We ran HSE06 hybrid DFT on the (010) Ga6NiCo5 surface (Cmmm) (18.1 Å thick film) and found that its DOS within ~0.2 eV of EF is 0.191 states/eV per atom, its spin polarization near the Fermi level is 24.41 % and its maximum site-projected spin moment is 1.760 μB.
When the (101) RhW surface (P4/mmm) (11.2 Å thick film) is calculated with MVS, the DOS within ~0.2 eV of EF is 0.752 states/eV per atom.
We ran optPBE-vdW on the (10-11) PdCo4 surface (R-3m) (6.6 Å thick film) and found that its DOS within ~0.2 eV of EF is 1.159 states/eV per atom, its spin polarization near the Fermi level is -72.10 % and its maximum site-projected spin moment is 1.917 μB.
We ran HSE06 hybrid DFT on the (10-10) Sn2Cu3Ni6Sb surface (P-3m1) (3.6 Å thick film) and found that its DOS within ~0.2 eV of EF is 0.360 states/eV per atom.
We ran HSE06 hybrid DFT on the (10-10) surface of Y3PdIn2Al3 (P-62m) (12.3 Å film) and found that its DOS within ~0.2 eV of EF is 0.481 states/eV per atom.
When the (010) cobalt pyrovanadate surface (C2/m) (12.7 Å thick film) is calculated with DFT (PBEsol), the DOS within ~0.2 eV of EF is 0.662 states/eV per atom, the spin polarization near the Fermi level is -99.92 % and the maximum site-projected spin moment is 2.445 μB.
When Al2CuAu6 (Fmmm) is calculated with r2SCAN meta-GGA, the DOS within ~0.2 eV of EF is 0.270 states/eV per atom.
When Ir2NbTiY (I-4m2) is calculated with HSE06 hybrid DFT, the DOS within ~0.2 eV of EF is 0.539 states/eV per atom.
We ran HSE06 hybrid DFT on the (100) surface of V2AuS4 (Imm2) (7.8 Å film) and found that its DOS within ~0.2 eV of EF is 0.259 states/eV per atom.
When the (110) B2 AuTm surface (7.5 Å thick film) is calculated with DFT (PBEsol), the DOS within ~0.2 eV of EF is 4.804 states/eV per atom, the spin polarization near the Fermi level is -86.79 % and the maximum site-projected spin moment is 1.323 μB.
When the (100) surface of HfFe4Ge2 (P42/mnm) (6.9 Å film) is calculated with r2SCAN+rVV10, the DOS within ~0.2 eV of EF is 0.459 states/eV per atom, the spin polarization near the Fermi level is -38.43 % and the maximum site-projected spin moment is 2.974 μB.
When the (110) surface of NbWMo3 (I4mm) (4.5 Å film) is calculated with DFT (PBEsol), the DOS within ~0.2 eV of EF is 1.084 states/eV per atom.